Simulation summary

BaLa4Si3O13 [P-6]
functional: r2SCAN
lattice contribution to the thermal conductivity at 300 K, maximized over direction (Boltzmann equation, r2SCAN functional): 2.15 W m-1 K-1

Tl3VO4 [I-43m, cubic]
functional: r2SCAN
volumetric mass density: 7.92 g/cc
decomposition energy ΔEd (compound minus competing phases): 88 meV per atom
cohesive energy per atom: 4.38 eV per atom

SrOs2Be2 [I4/mmm, tetragonal]
functional: r2SCAN
volumetric mass density: 9.15 g/cc
cohesive energy per atom: 4.93 eV per atom
electronic DOS g(EF): 0.565 per eV per atom

CuV2O6 [P21/c], temperature: 300
functional: Boltzmann equation in r2SCAN
r2SCAN Boltzmann-equation mean phonon linewidth relative to frequency at 300 K: 2.62 %
off-diagonal share of the lattice thermal conductivity at 300 K from r2SCAN Boltzmann transport: 22.28 %

Ge2Sb2S7 [Fdd2, orthorhombic]
functional: r2SCAN
volume: 36.1 Å³/atom

ordered Mg0.875Zn0.125O [Fm-3m, cubic]
functional: HSE06
net spin moment: 0.00 Bohr magnetons per atom

beta-Ga2Se3 [Cc, monoclinic]
functional: phonons at Γ and the response to a field (r2SCAN)
static dielectric constant εs (AMSET input): 10.5
effective polar-mode energy Epo: 25 meV

tetragonal Zn3P2, (201)-oriented surface
functional: r2SCAN
remark: perhaps lowered by a distortion
surface energy per unit area: 0.59 J m-2

MgHfO3 [R3c, rhombohedral]
functional: r2SCAN
volumetric mass density: 7.33 g/cc
decomposition energy ΔEd (compound minus competing phases): 32 meV per atom
cohesive energy per atom: 6.76 eV per atom

TiTa2O6 [P42/mnm, tetragonal], spin-unpolarized
functional: r2SCAN
volume: 11.4 Å³/atom

GeO2 [P-3m1, trigonal]
functional: r2SCAN+U
volumetric mass density: 5.06 g/cc
experimental value: GeO2 (amorphous): density = 3.64 g/cm³

Ba4CoOs2O12 [R-3m, rhombohedral]
functional: r2SCAN
calculated electronic band gap: 0.00 eV

Ca3Bi2Te6 [R-3m, rhombohedral]
functional: HSE06
calculated electronic band gap: 1.35 eV

ordered Hf0.25Zr0.5Ti0.25Pt [Pm, monoclinic]
functional: r2SCAN
enthalpy of formation: -1.15 eV per atom

K2NiO2 [Immm, orthorhombic], temperature: 300
functional: HSE06
κL along the highest-κL direction (BTE, HSE06, 300 K): 17.20 W m-1 K-1
average lattice thermal conductivity without isotope scattering at 300 K from the Boltzmann transport equation using HSE06: 7.71 W m-1 K-1
relative weight of the four-phonon channel in the scattering of phonons that carry heat, from HSE06-based Boltzmann transport at 300 K: 19.2 %
Λ at κ_cum/κL = 0.5 (HSE06 phonon BTE, 300 K): 7.5 nm
κ_lat (a axis, 300 K, HSE06 BTE): 1.99 W m-1 K-1
κL along b at 300 K (BTE, HSE06): 3.59 W m-1 K-1

TlYNi2O7 [Imma, orthorhombic]
functional: r2SCAN+U
volumetric mass density: 7.36 g/cc
decomposition energy ΔEd (compound minus competing phases): 78 meV per atom